Simulation summary

| crystal | space group | system | method | remark | result |
|---|---|---|---|---|---|
| diamond cubic Si | Fd-3m | Te on Si's site next to interstitial H, charge +1, atom: Si with 3 Si at 2.34 to 2.35 Å and 1 Te at 2.59 Å, 2.6 Å from the defect | PBEsol ΔSCF on r2SCAN geometries | such values missed their lab check; one k-point can split like atoms by about 0.3 eV; the frozen core may make Si's shifts 10 to 20% too large | core-level Si 2p binding-energy shift (relative to the perfect crystal) 0.80 eV |
| nitrided 4H-SiC/SiO2 stack with (0001) and (000-1) interfaces | - | Si atom (bonded to 3 C at 1.89 to 1.90 Å and 1 Si at 2.45 Å; 1.5 Å from the defect's centre; 0.7 Å into the 4H-SiC from the interface at the Si face (0001) of 4H-SiC) at an O vacancy (charge 0; 0.9 Å into the amorphous SiO2 from the interface at the Si face (0001) of 4H-SiC) in a stack | r2SCAN ΔSCF on HSE06 geometries | atoms' shifts narrowly missed their lab check; one small model of the interface; the frozen core made Si's shifts 12% too large in test molecules | core-level Si 2p binding-energy shift (relative to the same atom without the defect) -0.64 eV |
| 4H-SiC | P63mc | F on C's site next to interstitial F, 4H polytype, charge 0, on the C site with 4 Si at 1.89 Å, atom: Si with 1 F at 1.74 Å and 3 C at 1.83 to 1.85 Å, 1.7 Å from the defect | PBEsol ΔSCF on r2SCAN geometries | such values missed their lab check; the frozen core may make Si's shifts 10 to 20% too large; less sure, as charge may have moved towards the hole | core-level Si 2p binding-energy shift (relative to the same site in the perfect crystal) 0.39 eV; core-level Si 2p binding-energy shift (relative to the mean over Si's sites in the perfect crystal) 0.37 eV |
| α-quartz SiO2 | - | substitutional Al on the Si site, charge -1, atom: Si with 4 O at 1.58 to 1.64 Å, 3.1 Å from the defect | PBEsol ΔSCF on r2SCAN geometries | such values missed their lab check; the frozen core may make Si's shifts 10 to 20% too large | core-level Si 2p binding-energy shift (relative to the perfect crystal) -1.32 eV |